Simulation summary

Crystal, Symmetry, Method, Elastic constant (C11) [GPa], Elastic constant (C12) [GPa], Elastic constant (C13) [GPa], Elastic constant (C33) [GPa], Elastic constant (C44) [GPa], Elastic constant (C66) [GPa]
CuRh2O4, I41/amd, DFT (r2SCAN), 312, 167, 144, 168, 38.3, 55.4